r2SCAN+rVV10 predicts that the MgF2(110)/In4Sn3O12(01-1) interface has a work of separation of 0.964 J/m², a shortest distance across of 2.03 Å and an interface dipole of 0.403 eV. r2SCAN+rVV10 predicts that the Pt(100)/Cr5B3(101) interface has a work of separation of 5.72 J/m², a shortest distance across of 2.03 Å and a contact potential of 1.30 eV. r²SCAN predicts that Ir3Ti on amorphous Al2O3 (remark: a learned potential made the glass; this method failed a lab check: effective work function on HfO₂) has an effective work function of 4.66 eV. r2SCAN+rVV10 gives the Li(110)/MgAl2O4(110) interface a shortest distance across of 1.82 Å and an interface dipole of 0.312 eV. r2SCAN+rVV10 gives R-3m NaInSe2(11-20) on P63/mmc MoSe2(0001), fit 2 a work of separation of 0.293 J/m², a shortest distance across of 3.41 Å and an interface dipole of -0.0849 eV. r2SCAN+rVV10 gives the Rh(110)/TiNb3O6(10-11) interface a shortest distance across of 2.03 Å and an interface dipole of 0.0769 eV. r2SCAN+rVV10 with HSE06 band edges gives MgPSe3(0001) on a Cs2TeBr6(111) substrate a valence offset (film less substrate) of -0.422 eV and a conduction offset (film less substrate) of 0.143 eV. r2SCAN+rVV10 with HSE06 band edges predicts that the W5Si3(110)/AlP(110) interface (remark: this method failed a lab check: a barrier's change between two metals on one substrate) has an electron barrier of 0.886 eV and a hole barrier of 1.38 eV.